a Ni monomer on Cu(110) was studied in r2SCAN+rVV10, where its nearest-neighbor Cu distance at the saddle point of the minimum-barrier hop equals 2.28 angstrom, its elevation above the unadsorbed surface's outermost atom at the activated state of the easiest hop equals 1.04 angstrom, its Bader charge at the transition state for the most favourable hop equals 0.05 e and its abs(ms) of the adatom from Hirshfeld partitioning, saddle point of the lowest-barrier hop equals 0.94 Bohr magnetons.